ωB97M-V/SMD//B3LYP-D4 gives aqueous-phase scission of the tantalum–oxygen bond in TaO(OH)2-OTaO(OH)2 (a molecular model for Ta2O5) by H3PO4 (4 added explicit waters, c(etchant) = 1 mol/L, via initial addition of the new group to the metal) (remark: this method missed its lab check; includes the metal's uptake of water; the metal may hold too few waters; forms with a further bridge, which can be much lower, were left out) an E_rel(Int3) vs. separated reactants, bond unbroken, new non-aqua group on the metal of -187.2 kJ mol⁻¹, an electronic energy of the fourth transition state (Ta–O bond breaking) with respect to the isolated reactants of -143.0 kJ mol⁻¹ and an Eel(product complex) − Eel(separated reactants) of -168.5 kJ mol⁻¹.
ωB97M-V/SMD//B3LYP-D4 gives HF2⁻-induced splitting of SiF3-N(CH3)SiH3 (SiCN model cluster) at its Si–N bond under aqueous conditions (3 added explicit waters, c(etchant) = 1 mol/L, along the associative path) (remark: this method missed its lab check) an electronic energy of INT3 (adduct) relative to the separated reactants of -133.0 kJ mol⁻¹, an electronic energy of the fourth transition state relative to the separated reactants (Si-N breaks and H transfer) of -100.4 kJ/mol and an Eel(product complex) − Eel(separated reactants) of -133.5 kJ mol⁻¹.
ωB97M-V/SMD//B3LYP-D4 predicts that the aqueous cleavage of the Si-N bond of SiF3-NHSi(NH2)3 (a cluster model of silicon nitride) by F⁻ (3 further explicit waters, etchant at 1 mol/L, associative path) (remark: this method missed its lab check) has an electronic energy of INT3 (adduct) relative to the separated reactants of -91.5 kJ mol⁻¹, an electronic energy of TS4 (H transfer) relative to the separated reactants of -61.7 kJ mol⁻¹, an electronic energy of the fourth intermediate (an adduct) with respect to the isolated reactants of -142.5 kJ mol⁻¹, a relative electronic energy of the Si–N bond-breaking transition state TS5 (separated reactants as zero) of -114.1 kJ mol⁻¹ and an Eel(product complex) − Eel(separated reactants) of -129.2 kJ mol⁻¹.